Calculated properties

PBE run on Cd2MgMoO6 in I4/m finished: formation energy per atom = -1.70 eV per atom
HSE06 run on Pb2ZrSnO6 in P4mm, on the lattice of Pb2ZrTiO6 finished: calculated band gap = 3.54 eV
PBEsol run on PbCdSnTe4 in R3m finished: a-axis length = 4.365 Å, c lattice constant = 38.52 Å, ρ_calc = 7.436 g/cm^3, avg. NN distance rNN = 3.026 Å
PBEsol run on GaAl3N4 in P-4m2 finished: static k value = 8.9